DFT results

Formula, Space group, Theory, Heat of formation [eV/atom]
Na2TlNbO4, I-42m, DFT-LDA, -2.23
Y4InGaN6, P2/m, DFT (PBEsol), -1.18
Ti4Cu, I4/m, HSE06 hybrid DFT, 0.07
HgCdSSe, R3m, HSE06 hybrid DFT, -0.49
Sc2BiO2, I4/mmm, DFT (PBEsol), -2.64
Ni2AuGa, Cmmm, HSE06 hybrid DFT, -0.15
Ge4STe3, R-3m, PET-OMAD-S (machine-learned potential), -0.12
Ag2CdZn3Ga2S8, P1, SevenNet-l3i5 (machine-learned potential), -0.63